DFT results

r2SCAN molecular dynamics predicts that one impact of a neutral 50 eV Ar atom on Si(111) with one chemisorbed chlorine atom on every atop site (normal incidence, aim point 0.1 Å from the highest-lying Si, line–atom distances 0.10 Å (Cl, 2.1 Å above top) and 0.10 Å (Si, at top), 0 K slab, depth = distance below the highest host atom, negative when above) (remark: one trajectory, not a mean) has a slab kinetic energy at 47.3 fs of 40.11 eV, a slab kinetic energy at 72.2 fs of 22.62 eV, a slab kinetic energy at 98.8 fs of 9.31 eV, a slab kinetic energy at 123.9 fs of 4.43 eV, a slab kinetic energy at 150.9 fs of 6.85 eV and a slab kinetic energy at 177.9 fs of 7.21 eV.

r2SCAN molecular dynamics gives one impact of a neutral 25 eV Ar atom on fluorinated monoclinic HfO2(-111) surface with 18.3 F atoms per nm² (polar angle 75° from the surface normal, flight line 0.66 Å from F 1.8 Å over the top and 1.29 Å from F 1.0 Å over the top, slab temperature 0 K, depth = distance below the highest host atom, negative if above) (remark: one trajectory, not a mean) a slab kinetic energy at 167.7 fs of 4.13 eV and a slab kinetic energy at 209.7 fs of 3.15 eV.

r2SCAN molecular dynamics gives one impact of a neutral 25 eV Ar atom on β-Si3N4(0001) with 6.0 NH2 and 6.0 NH per nm² after 4.0 NH2 per nm² were exchanged for F (perpendicular impact on a slab at 0 K, lateral offsets of 1.43 Å from F lying 0.2 Å below the uppermost host atom and 1.64 Å from H lying 0.8 Å below it, depth negative above that atom) (remark: one trajectory, not a mean) a slab kinetic energy at 1.2 fs of 0.00 eV, a slab kinetic energy at 7.1 fs of 0.00 eV, a slab kinetic energy at 13 fs of 0.03 eV, a slab kinetic energy at 19 fs of 0.75 eV, a slab kinetic energy at 26.9 fs of 4.77 eV and a slab kinetic energy at 31.4 fs of 7.44 eV.

r2SCAN molecular dynamics gives one impact of a neutral 25 eV H atom on rearranged form of amorphous Al2O3 with F (incident along the normal, aimed at a point 0.1 Å from the highest Al atom, on a line that passes 0.84 Å from F 1.3 Å above the top and 0.10 Å from Al at the top, slab at 0 K, depths below the host's highest atom, negative above it) (remark: one trajectory, not a mean; a learned potential made the glass) a slab kinetic energy at 0.1 fs of 0.00 eV, a slab kinetic energy at 1 fs of 0.00 eV, a slab kinetic energy at 2 fs of 0.00 eV, a slab kinetic energy at 2.9 fs of 0.00 eV, a slab kinetic energy at 3.8 fs of 0.02 eV and a slab kinetic energy at 4.9 fs of 0.21 eV.

r2SCAN molecular dynamics gives one impact of a neutral 50 eV Ar atom on Mo(110) without adsorbates (0° off-normal, 0 K slab, initial line of flight 0.87 Å from Mo in the top layer and 0.84 Å from Mo at z = 2.1 Å, depth z positive into the slab from the outermost host atom) (remark: one trajectory, not a mean) a slab kinetic energy at 143.1 fs of 8.80 eV and a slab kinetic energy at 437.1 fs of 5.94 eV.

r2SCAN molecular dynamics gives one impact of a neutral 15 eV Ar atom on clean TiN(100) surface (at normal incidence onto a 0 K slab, trajectory passing 1.08 Å from N at the top and 1.12 Å from Ti 0.2 Å lower, depths measured from the host's highest atom, positive downward, negative above) (remark: one trajectory, not a mean) a slab kinetic energy at 61.5 fs of 3.71 eV, a slab kinetic energy at 81.2 fs of 3.68 eV, a slab kinetic energy at 98 fs of 5.36 eV, a slab kinetic energy at 112 fs of 5.91 eV, a slab kinetic energy at 126.1 fs of 5.73 eV and a slab kinetic energy at 140.1 fs of 5.52 eV.

r2SCAN molecular dynamics gives one impact of a neutral 50 eV Ar atom on monolayer graphene in vacuum (incidence: normal, aim offset: 0.1 Å from center of widest top-layer gap, impact parameters: 1.32 Å (C, top) and 1.36 Å (C, top), slab: 0 K, depth origin: highest host atom (negative = above)) (remark: one trajectory, not a mean) a slab kinetic energy at 41.2 fs of 20.31 eV, a slab kinetic energy at 81.8 fs of 18.79 eV, a slab kinetic energy at 115.4 fs of 20.54 eV, a slab kinetic energy at 137.8 fs of 27.26 eV, a slab kinetic energy at 158.7 fs of 25.24 eV and a slab kinetic energy at 178.9 fs of 18.89 eV.

r2SCAN molecular dynamics predicts that one impact of a neutral 50 eV Ar atom on clean Ge(100) surface with the p(2×2) buckled-dimer reconstruction (impinging along the normal, 0.1 Å off the middle of the widest gap between top atoms, lateral distances 1.88 Å to Ge sitting 1.6 Å below the top and 0.26 Å to Ge sitting 3.0 Å below the top, 0 K slab, depths referenced to the host's top atom (positive below, negative above)) (remark: one trajectory, not a mean) has a slab kinetic energy at 0.8 fs of 0.00 eV, a slab kinetic energy at 5 fs of 0.00 eV, a slab kinetic energy at 9.2 fs of 0.00 eV, a slab kinetic energy at 13.4 fs of 0.00 eV, a slab kinetic energy at 17.7 fs of 0.02 eV and a slab kinetic energy at 22.1 fs of 0.20 eV.

r2SCAN molecular dynamics predicts that one impact of a neutral 5 eV F atom on a-SiO2 (free OH areal density 1.4 nm⁻²) (perpendicular impact on a slab at 0 K, lateral offsets of 0.34 Å from O lying 0.6 Å below the uppermost host atom and 1.46 Å from Si lying 1.2 Å below it, depth negative above that atom) (remark: the total energy wasn't well conserved; one trajectory, not a mean; a learned potential made the glass) has a slab kinetic energy at 1.3 fs of 0.00 eV, a slab kinetic energy at 10 fs of 0.01 eV, a slab kinetic energy at 18.7 fs of 0.10 eV, a slab kinetic energy at 24.5 fs of 1.63 eV, a slab kinetic energy at 41.7 fs of 2.42 eV and a slab kinetic energy at 59.7 fs of 2.24 eV.

r2SCAN molecular dynamics predicts that one impact of a neutral 25 eV Ar atom on uncovered amorphous InGaZnO4 surface (perpendicular impact on a slab at 0 K, lateral offsets of 0.86 Å from O lying 2.0 Å below the uppermost host atom and 1.02 Å from Zn lying 2.0 Å below it, depth negative above that atom) (remark: one trajectory, not a mean; a learned potential made the glass) has a slab kinetic energy at 1.2 fs of 0.00 eV, a slab kinetic energy at 7.1 fs of 0.00 eV, a slab kinetic energy at 13 fs of 0.00 eV, a slab kinetic energy at 19 fs of 0.14 eV, a slab kinetic energy at 27.9 fs of 5.56 eV and a slab kinetic energy at 50.4 fs of 15.38 eV.

r2SCAN molecular dynamics predicts that one impact of a neutral 15 eV Ar atom on free monolayer of h-BN (incident along the normal, aimed at a point 0.1 Å from the middle of the widest gap between the top atoms, on a line that passes 1.35 Å from N at the top and 1.38 Å from B at the top, slab at 0 K, depths below the host's highest atom, negative above it) (remark: one trajectory, not a mean) has a slab kinetic energy at 1.3 fs of 0.00 eV, a slab kinetic energy at 8.9 fs of 0.00 eV, a slab kinetic energy at 16.6 fs of 0.07 eV, a slab kinetic energy at 26.7 fs of 2.13 eV, a slab kinetic energy at 62.9 fs of 6.15 eV and a slab kinetic energy at 87.6 fs of 8.40 eV.

r2SCAN molecular dynamics predicts that one impact of a neutral 25 eV Ar atom on Al(111) without adsorbates (launched straight down at a 0 K slab, toward a spot 0.1 Å from the highest Al atom, on a line 0.10 Å from a top Al and 1.54 Å from another Al 2.5 Å below the top, depths counted down from the highest host atom, negative values lying above it) (remark: one trajectory, not a mean) has a slab kinetic energy at 1.2 fs of 0.00 eV, a slab kinetic energy at 7.1 fs of 0.00 eV, a slab kinetic energy at 13 fs of 0.00 eV, a slab kinetic energy at 19.1 fs of 0.06 eV, a slab kinetic energy at 26 fs of 5.28 eV and a slab kinetic energy at 27.5 fs of 9.12 eV.